Calculated properties

Calculations on Ni4Au (R-3m) (at 4 GPa) with CHGNet 0.3.0 (machine-learned potential) yield a volume of 12.3 Å³/atom.